Calculated properties

Calculations on the reaction MoOS2⁺(g, rearranged) → MoS2(g) + O⁺(g) with ωB97M-V//ωB97X-D3(BJ) (remark: not checked against measurements; unsure, as CCSD(T) disagrees; spin-contaminated) yield a dissociation energy (T = 0 K) of 11.31 eV.

Calculations on dissociation of adsorbed C2H6 into 2 adsorbed CH3 on the Si-terminated NiSi2(111) surface with harmonic transition-state theory on optB88-vdW//rev-vdW-DF2 (remark: the same calculation in rev-vdW-DF2 missed its lab check on barriers) yield a log10 of the forward rate constant in s⁻¹ at 200 °C of -9.8, a log10 of the forward rate constant in s⁻¹ at 300 °C of -5.9, a log10 of the forward rate constant in s⁻¹ at 400 °C of -3.1, a log10 of the backward rate constant in site⁻¹ s⁻¹ at 300 °C and unit coverages of -13.7 and a log10 of the reaction probability per gas-surface collision at 300 °C of -17.7.

Calculations on a Zn atom (neighbours O at 1.87, 1.89 and 1.99 Å; nearest metal Zn at 2.66 Å; 2.62 Å from the defect) at an O vacancy (charge +2; the missing O was bonded to 2 In and 2 Zn; nearest metals In at 2.5 Å, Zn at 2.6 Å, Zn at 2.6 Å, Zn at 2.6 Å and In at 2.7 Å) in amorphous In-Ga-Zn oxide (In:Ga:Zn = 5:1:6) with LAK on r2SCAN geometries (remark: such values missed their lab check; a learned potential made the glass) yield a ⁶⁷Zn quadrupole coupling constant (C_Q) of 48.4 MHz and a η (EFG) of 0.57.

With r2SCAN ΔSCF on r2SCAN+rVV10 geometries, we obtain for a Cl atom (bonded to Si of the surface; Cl-surface Si 2.12 Å) of reacted GeCl4 (split into Cl3Ge (on Ni and Si) and Cl (on Si)) on bare (010) surface of NiSi (space group Pnma, b < a and b < c) (coverage 0.89 per nm²) (remark: not checked against measurements; the thin slab distorts; the surface is metastable, as it has a lower form; other products may be lower) a Cl 2p3/2 binding energy shift relative to Cl bonded to Ge in gas-phase GeCl4 (work function of the adsorbate-free surface added) of -3.16 eV, a Cl 2p3/2 BE shift, initial-state part (adsorbate-free surface WF added, reference: Cl bonded to Ge in gas-phase GeCl4) of -0.70 eV and a Cl 2p3/2 BE shift due to final-state effects, referenced to Cl bound to Ge in GeCl4 vapor (WF of the adsorbate-free surface added to the BE) of -2.46 eV.

With TASK, we obtain for vacant O site near the junction of SiO2 with the (110) surface of Si (4.7 Å into the amorphous SiO2 from interface 2, at a site bonded to 2 Si) (remark: one site in one model; the same calculation in HSE06 missed its lab check) an effective correlation energy U_eff at charge state +1 of -3.12 eV.

Calculations on B on Si's site next to a vacancy of Si in diamond cubic Si in Fd-3m (charge 0, spin 1/2, about Cs symmetry, nucleus: Si with 4 Si at 2.34 to 2.38 Å, 5.94 Å from the atom with the most spin, mean of 2 alike) with HSE06 (remark: the isotropic part lacks core polarization) yield a ²⁹Si Fermi contact term of -19.0 MHz and an axial component b of the ²⁹Si hyperfine tensor (A∥ = a + 2b) of -3.33 MHz.

Calculations on a Zn atom (bonded to 4 O at 1.91 to 2.04 Å) in amorphous phase of In-Ga-Zn-O with 1:1:2 cation stoichiometry (defect-free, quenched sample 6) with HSE06 on r2SCAN geometries (remark: such values missed their lab check; a learned potential made the glass) yield a ⁶⁷Zn quadrupole coupling constant (C_Q) of -19.6 MHz.

Calculations on polar orthorhombic (Pca21) ZrO2 with Ca on 3.12% of the cation sites and compensating vacancies on 1.56% of the O sites (stress-free, one quasi-random Zr31CaO63 cell, uniform polarization reversal through the tetragonal structure) with HSE06 on r2SCAN+rVV10 geometries yield a theoretical Eg (at the transition state) of 5.34 eV.

Calculations on tetrakis(dimethylamido)hafnium adsorbed on a full inhibitor layer of trichloro(propyl)silane (bound by Si(nPr)Cl3 + H* → SiC3H7Cl2* + HCl; 2.5 per nm²), less one molecule per cell, on amorphous HfO2 with 6.7 OH/nm² (1.19 nm² cell) with transition-state theory on r2SCAN+rVV10 (remark: not checked against measurements; one patch of a glass that a learned potential made; with estimated vibrations) yield an activation energy for molecular desorption from the Arrhenius equation at 250 °C of 0.84 eV, a base-10 logarithm of the Arrhenius A factor for non-dissociative desorption in s⁻¹ at 250 °C of 19.1, a decadic logarithm of the molecular desorption rate constant in s⁻¹ at 150 °C of 9.0, a decadic logarithm of the molecular desorption rate constant in s⁻¹ at 250 °C of 11.0 and a decadic logarithm of the molecular desorption rate constant in s⁻¹ at 350 °C of 12.3.

With r2SCAN+rVV10//rev-vdW-DF2, we obtain for AlCpCl2 adsorbed on Al/Sc-terminated Al3Sc(111) (remark: the same calculation in rev-vdW-DF2 missed its lab check; some starts fell apart, so it may be short-lived) an adsorbate binding energy (negative = attractive) of -1.86 eV and a formation energy w.r.t. Al(s) + CH4(g) + HCl(g) + H2(g) of 2.35 eV.

Calculations on the gas-phase dissociative electron attachment e⁻ + AlCl3(NHMe2) → AlCl2(NHMe2) + Cl⁻ with r2SCAN-D4//ωB97X-D3(BJ) (remark: not checked against measurements) yield a minimum energy thermochemically required for the reaction at 0 K of 1.72 eV.

Calculations on Ni2SnP in Pnma (r2SCAN structure, axes b < c < a) with r2SCAN yield a ballistic conductance per unit area across the (001) plane of 0.341 ×10¹⁵ S/m², a ballistic conductance per unit area across the (100) plane of 0.393 ×10¹⁵ S/m², a ballistic conductance per unit area across the (010) plane of 0.618 ×10¹⁵ S/m², a ballistic conductance per unit area across the (110) plane of 0.627 ×10¹⁵ S/m², a ballistic conductance per unit area across the (101) plane of 0.354 ×10¹⁵ S/m² and a ballistic conductance per unit area across the (011) plane of 0.572 ×10¹⁵ S/m².

Calculations on the aqueous conversion of [CeF3(H2O)3] (octahedral, doublet) to [CeF3(H2O)4] (pentagonal bipyramidal, doublet) (balanced by liquid water) with ωB97M-V/SMD//B3LYP-D4 with 12 explicit outer waters and a learned potential's vibrations (remark: not checked against measurements; unsure by about 10 kJ/mol) yield a ΔG° at 25 °C of 0.0 kJ/mol.

With r2SCAN-D4/SMD//B3LYP-D4, we obtain for the aqueous reaction Zn(OH)(H2O)2-OZn(OH)(H2O)2 + H2SO4 (Zn-O scission, cluster model of In, Ga, Zn or Sn oxide, e.g. IGZO, ITO) (3 further explicit waters, etchant at 1 mol/L, its parts already together, a path on which the metal first binds the new group) (remark: this method missed its lab check; the metal has fewer neighbors than in many solids, so may react far more easily than its film; the metal may hold too few waters; ωB97M-V's barriers on metals are below measured ones; forms with a further bridge, which can be much lower, were left out) an overall free-energy barrier ΔG‡ (25 °C, largest climb from the reactants or any earlier minimum) of 33.9 kJ/mol and a base-10 logarithm of the per-bond Eyring rate in s⁻¹ at 25 °C and a pre-associated etchant concentration of 1 mol L⁻¹ of 6.9.

With harmonic transition-state theory on optB88-vdW//rev-vdW-DF2, we obtain for Si2H6* → SiH3SiH2* + H* on Mo(110) precovered with 10.7 F/nm² (1.12 nm² cell) (remark: the same calculation in rev-vdW-DF2 missed its lab check on clean surfaces' barriers; the layer rearranges into a higher form than its reference, and a lower one may exist; an adsorbed state may be short-lived; it may split as it lands; the layer has a lower arrangement that the search missed) a log10 of the forward rate constant in s⁻¹ at 200 °C of 11.1, a log10 of the forward rate constant in s⁻¹ at 300 °C of 11.3 and a log10 of the forward rate constant in s⁻¹ at 400 °C of 11.4.

With r2SCAN, we obtain for an O atom (bonded to 1 In, 1 Ga and 1 Zn at 1.80 to 2.12 Å) in amorphous InGaZnO4 (cooled at 270 K/ps) (defect-free, quenched sample 2) (remark: such values missed their lab check; a learned potential made the glass) a ¹⁷O QCC (C_Q) of 4.93 MHz and a η (EFG) of 0.67.

Calculations on a vacancy of O next to a vacancy of Ti in tetragonal SrTiO3 in I4/mcm (charge -1, spin 1/2, on the O site with 4 Sr and 2 Ti at a mean 2.49 Å, about C1 symmetry, nucleus: Sr with 11 O at 2.49 to 2.92 Å, 2.49 Å from the atom with the most spin) with r2SCAN on HSE06 geometries (remark: this charge is never the stable one; some of the distortion may be the host's own; the isotropic part lacks core polarization) yield an a_iso(⁸⁷Sr) of 4.40 MHz and a ⁸⁷Sr anisotropic hyperfine coupling b (A∥ = a + 2b) of -0.24 MHz.

With r2SCAN+rVV10, we obtain for wurtzite AlN with Lu on 25% of the cation sites (stress-free, one quasi-random Al36Lu12N48 cell, uniform polarization reversal through the layered hexagonal structure) (remark: this method missed its lab check; real films switch at far lower fields) an intrinsic coercive field from the maximum slope of the switching path, forward of 23.5 MV/cm and an Ec (intrinsic, max. path slope, backward) of 21.9 MV/cm.

With r2SCAN with semicore states, we obtain for an O atom (bonded to 2 In and 2 Zn at 1.95 to 2.22 Å) in amorphous In-Zn mixed oxide with a molar In-to-Zn ratio of 1:3 (defect-free, quenched sample 1) (remark: such values missed their lab check; a learned potential made the glass) a ¹⁷O QCC (C_Q) of -1.77 MHz.

Calculations on a Ce_Si center in beta-silicon nitride with r2SCAN with HSE06 band edges (remark: a charge may not be stable; the carriers may be the host's own; a further charge may be stable; not checked against measurements) yield a lowest stable net charge of -2 e.

With harmonic transition-state theory on RPBE//rev-vdW-DF2, we obtain for Al(N(CH3)2)(Me-amd)* → Al(Me-amd)* + N(CH3)2* on the Al/Ir-terminated IrAl(110) surface (Me-amd: N,N'-dimethylacetamidinate) a log10 of the forward rate constant in s⁻¹ at 200 °C of 5.3, a log10 of the forward rate constant in s⁻¹ at 300 °C of 6.7, a log10 of the forward rate constant in s⁻¹ at 400 °C of 7.7 and a log10 of the backward rate constant in site⁻¹ s⁻¹ at 300 °C and unit coverages of 8.3.

Calculations on NMe3 adsorbed on bare RuAl(110) (coverage 1.00 per nm², intact) with r2SCAN+rVV10 yield a shortest N(adsorbate)-Ru(surface) bond length of 2.34 angstrom and a largest C-N bond length change, adsorbed minus free molecule of 0.030 angstrom.

Calculations on the gas-phase dissociative electron attachment e⁻ + nOctSH → CH3CH2CH2CH2CH2CH2CH2CH2S⁻ + H (parent molecule: 1-octanethiol) with PBE0-D3(BJ)//ωB97X-D3(BJ) (remark: not checked against measurements) yield a minimum energy thermochemically required for the reaction at 0 K of 1.69 eV.

With harmonic transition-state theory on r2SCAN+rVV10//rev-vdW-DF2, we obtain for CH3C(N)NC(CH)O(a) → CH3C(N)N(a) + CHCO(a) on the copper (111) surface (remark: the same calculation in rev-vdW-DF2 missed its lab check on barriers) a log10 of the forward rate constant in s⁻¹ at 200 °C of 3.7, a log10 of the forward rate constant in s⁻¹ at 300 °C of 5.5, a log10 of the forward rate constant in s⁻¹ at 400 °C of 6.8 and a log10 of the backward rate constant in site⁻¹ s⁻¹ at 300 °C and unit coverages of 9.4.